[r2SCAN+rVV10] perovskite (BaTiO3)_8 containing 4 Ba-site Y and 4 Ti-site Al, one special quasirandom structure, stress-free (remark: not checked against measurements): energy of formation from the perovskites, 0.5 BaTiO3 + 0.5 YAlO3 = 467.0 meV per formula unit